Calculated properties

Calculations on a C atom (bonded to 3 H and O; one of 4 alike) of intact adsorbed Hf(OMe)4 on hydroxylated m-HfO2(-111) with terminal and bridging OH coverages of 2.3 and 2.3 nm⁻² (θ = 0.76 nm⁻²) with PBEsol ΔSCF on r2SCAN+rVV10 geometries (remark: its lab check passed, but had no case like this; a bond of the surface opens) yield an EB(C 1s) (adsorbate-free surface E_vac = 0, calibrated to one experimental line) of 291.07 eV.
With rev-vdW-DF2//r2SCAN+rVV10, we obtain for H2O on H-terminated Si(111), all top-layer Si dangling bonds capped by H (molecular adsorption, coverage 0.87 nm⁻²) (remark: not checked against measurements) an adsorption energy (negative if bound) of -0.11 eV.